Calculated properties

fluorinated anatase TiO₂(101) surface holding 5.2 bridging and 5.2 terminal F per nm², surface Ti atom (bonded to 2 F and 3 O, and to 2 O of the adsorbate; 1.0 Å below the adsorbate-free surface's top heavy atom) beside intact adsorbed acetylacetone (enol), 0.86 nm⁻² coverage by r²SCAN on r²SCAN+rVV10 geometries (remark: a bond of the surface opens) → ground-state Bader charge of Ti 2.39 e